solute Pb in host Ag (T = 500 °C, −1.5 GPa applied) / PBEsol barriers and modes in the five-frequency model (remark: positive pressure is hydrostatic tension) / log10 of the solute's D in cm²/s: -12.77
cubic YHS in P213 / r2SCAN+D4 / net magnetic moment: 0.00 μB per atom
orthorhombic ThRhAs in Pnma / PBEsol / net magnetic moment: 0.00 μB per atom
RbPd2S2 in I4/mmm / r2SCAN / volume: 22.4 Å³ per atom
orthorhombic Sn2OIF in Cmme, (021) slab / HSE06, with the vacuum from r2SCAN+rVV10 / ionisation energy by HSE06: 5.89 eV / electron affinity by HSE06: 3.77 eV
orthorhombic HfNF in Fddd, (011) slab / r2SCAN / surface energy: 1.05 J/m²
hexagonal Mg2In in P-62m / r2SCAN / net magnetic moment: 0.00 μB per atom
cubic LuRu in Pm-3m, (111) slab / PBE / work function: 3.69 eV
monoclinic Na5IO6 in C2/m / r2SCAN+rVV10 / volume: 12.0 Å³ per atom
trigonal BiCl3 in P-3 / HSE06+D3 / theoretical least direct gap: 4.90 eV / density: 5.00 g/cm³ [measured: BiCl3 (Pna21): density = 4.75 g/cm³ (printed as specific gravity)]
PbZn4Sn3O12 in P1 / r2SCAN+rVV10 / theoretical band gap: 1.31 eV
GaAs–GaP alloy (20% GaP) doped with Mg to 10^18.9 cm⁻³, grown at 1000 °C, anion share 0.8 and a hydrogen partial pressure of 10^−2 bar, with a post-growth anneal at 500 °C / HSE (33% exact exchange) defect energies in mass action / log10 of the holes per cm³: 18.85 / log10 of the solubility per cm³: 19.29 / supersaturation: -0.200 eV